First-principles data

With r2SCAN meta-GGA, we obtain for Cu2ZnGa [No. 59] an elastic constant C44 of 56.5 GPa, an elastic constant C55 of 51.1 GPa and an elastic constant C66 of 72.7 GPa.
With r2SCAN+rVV10 shifted to the HSE06 gap, we obtain for InSbBr6 [No. 5] a photon energy at which the direct absorption coefficient reaches 1 μm⁻¹ of 3.35 eV, a computed absorption onset relative to the band gap of 0.40 eV, a photon energy at which the direct absorption coefficient reaches 10 μm⁻¹ of 3.39 eV, a direct absorption coefficient at 589 nm of 0.00 per μm and a maximum theoretical PV efficiency for a 0.5-micrometer-thick absorber (direct absorption only) of 1.4 %.
With r2SCAN+U, we obtain for Fe3P6O20 [No. 20] an electron DOS effective mass of 6.2 m_e, an electron effective density of states (Nc) at room temperature of 3.9e+20 cm^-3, an energy separation to the next conduction band of the same spin of 0.00 eV, a ΔE from CBM to opposite-spin CBM of 2.45 eV, a hole mass of 4.8 m_e and a valence band DOS mass of 4.8 m_e.
With r2SCAN meta-GGA, we obtain for Ti2Cu2Zn [I4/mmm] a hyperbolic window width of 0.00 eV and a mean imaginary part of the interband dielectric function from 800 to 2500 nm of 33.